DFT results

Task: estimate the r2SCAN meta-GGA result for Y6Zn2Ga (space group Immm).
Answer: states at the Fermi level 0.77 per eV per atom

Q: What does r2SCAN meta-GGA give for the 99Ru Mössbauer spectrum of Th7Ru3 (space group P63mc)?
A: The isomer shift against Ru metal (Ru) is 0.21 mm/s, the quadrupole coupling (Ru) is 0.76 mm/s, the field gradient Vzz (Ru) is 9.79 ×10²¹ V/m² and the field gradient's asymmetry (Ru) is 0.95.

Q: What does r2SCAN meta-GGA give for PdV6Sb (space group No. 200)?
A: The states at Fermi level with spin-orbit coupling is 1.13 per eV per atom.

Q: What does r2SCAN meta-GGA give for Al6Pd5Ir (space group No. 71)?
A: The interband ε2 (3 eV) is 7.0 and the interband ε2 (5 eV) is 5.3.

Q: What does r2SCAN meta-GGA give for La2Mg7 (space group R-3m)?
A: The volume is 27.0 Å³/atom.

Q: What does r2SCAN meta-GGA give for GaIn2Ca (space group No. 139)?
A: The colour CIELAB (L*) is 89, the colour CIELAB (a*) is 1, the colour CIELAB (b*) is 0.00 and the colour CIELAB (C*) is 1.

Q: What does r2SCAN meta-GGA give for ZnAg2Ca2 (space group No. 127)?
A: The field gradient Vzz (Zn) is 3.61 ×10²¹ V/m², the field gradient's asymmetry (Zn) is 0.00, the quadrupole coupling size (Zn) is 10.7 MHz and the highest NQR line (Zn) is 3.20 MHz.

Task: estimate the r2SCAN+rVV10 result for the 119Sn Mössbauer resonance in Bi2Sn2In3 (space group No. 71).
Answer: isomer shift against CaSnO3 or SnO2 (Sn) 2.73 mm/s, quadrupole splitting (Sn) -0.35 mm/s, field gradient Vzz (Sn) 4.18 ×10²¹ V/m² and field gradient's asymmetry (Sn) 0.02